Computed values

At the LDA level, monoclinic YSc₂AlInN₅ (C2/m, #12) (remark: doubtful: it includes the strain energy of another functional's geometry) shows an alloy formation enthalpy from the C2/m parent compounds YSc₂In₂N₅ and YSc₂Al₂N₅ of 12.65 meV/atom.